tetragonal ZrTiGe (I4/mmm) by r²SCAN -> density of states within about 0.4 eV of the Fermi level 0.931 states/eV per atom
orthorhombic Cu2GeS3 (Imm2), As_Ge center, sublattice concentration 1/5 by GGA-PBEsol -> density of states within about 0.4 eV of the Fermi level 0.274 states/eV per atom
rhombohedral La2Sc3 (R-3m) by TM -> density of states within about 0.4 eV of the Fermi level 1.430 states/eV per atom
NiAs-type CoSb (P63/mmc), Sn_Sb center, sublattice concentration 1/16 by r2SCAN+SOC -> density of states within about 0.4 eV of the Fermi level 0.675 states/eV per atom
tetragonal Ti2Ag (I4/mmm), Rh_Ag center, sublattice concentration 1/9 by r²SCAN -> density of states within about 0.4 eV of the Fermi level 0.641 states/eV per atom
tetragonal LaAl4 (I4/mmm) by DFT-LDA -> density of states within about 0.4 eV of the Fermi level 0.499 states/eV per atom
SrPd4In (F-43m), neutral Pd-on-In antisite, 24-atom cell by r2SCAN+rVV10 -> density of states within about 0.4 eV of the Fermi level 0.515 states/eV per atom
Y3Cu2Al (P4/mmm), neutral Y vacancy (14-fold site), 24-atom cell by r²SCAN -> density of states within about 0.4 eV of the Fermi level 0.620 states/eV per atom
monoclinic Ca2YAu2AgIn3 (Cm) by r²SCAN -> density of states within about 0.4 eV of the Fermi level 0.472 states/eV per atom
tetragonal Ba2Pt4NiGe3 (P-4m2), Ni_Ge (q = 0) center (4-fold site), simulation box of 30 atoms by DFT-LDA -> density of states within about 0.4 eV of the Fermi level 0.752 states/eV per atom
rhombohedral Mo4C3 (R3m), V_Mo (q = 0) center (site 2 of 4), simulation box of 28 atoms by r²SCAN (remark: doubtful: the average over energy may be far from the value at the Fermi level itself, and can even change the other way) -> density of states within about 0.4 eV of the Fermi level 0.446 states/eV per atom
trigonal InBi4Te7 (P-3m1), W_Bi center (site 1 of 2), 25% W doping by N12-SX -> density of states within about 0.4 eV of the Fermi level 0.236 states/eV per atom
tetragonal Mg2PdIn (P4/mmm) by r²SCAN -> density of states within about 0.4 eV of the Fermi level 0.317 states/eV per atom
monoclinic IrSn4 (C2/m), H_i (q = 0) center, simulation box of 30 atoms by r²SCAN -> density of states within about 0.4 eV of the Fermi level 0.318 states/eV per atom
tetragonal ZrTiPd2Cu2Al2 (P-4m2), Sc_Ti center, sublattice concentration 1/4 by HSE -> density of states within about 0.4 eV of the Fermi level 0.356 states/eV per atom
tetragonal La4AlInO (I4mm) by GGA-PBEsol -> density of states within about 0.4 eV of the Fermi level 0.972 states/eV per atom, shear modulus (Hill average) 15.71 GPa, Young's modulus (Hill average) 43.09 GPa, highest zone-centre vibration of the computed cell 352.6 cm⁻¹, energy of mixing from La4Al2O and La4In2O in the I4/mmm structure 0.950 meV/atom, Poisson's ratio (Hill average) 0.372
CoPd2Ge8 (P-1) by GGA-PBEsol -> density of states within about 0.4 eV of the Fermi level 0.387 states/eV per atom
tetragonal SrRuGe3 (I4mm) by HISS -> density of states within about 0.4 eV of the Fermi level 0.438 states/eV per atom
monoclinic LuScMn3FeC4 (C2) by r²SCAN -> density of states within about 0.4 eV of the Fermi level 0.547 states/eV per atom, energy of mixing from LuScMn4C4 and LuScFe4C4 in the F222 structure -7.332 meV/atom
CaYAgAl (F-43m), neutral Al-on-Ag antisite, 32-atom cell by r²SCAN -> density of states within about 0.4 eV of the Fermi level 0.485 states/eV per atom
tetragonal CaPdAl6 (P4/mmm), Cu_Pd center, sublattice concentration 1/4 by rMS-RPBEl -> density of states within about 0.4 eV of the Fermi level 0.268 states/eV per atom
hexagonal Ti2Sn (P63/mmc), Lu_Sn center, sublattice concentration 1/12 by GGA-PBEsol -> density of states within about 0.4 eV of the Fermi level 0.983 states/eV per atom
cubic Sr3InO (Pm-3m) by rSCAN -> density of states within about 0.4 eV of the Fermi level 0.641 states/eV per atom
Ir5In3 (Cmmm), neutral Ir vacancy (site 2 of 3), 32-atom cell by optPBE-vdW -> density of states within about 0.4 eV of the Fermi level 0.889 states/eV per atom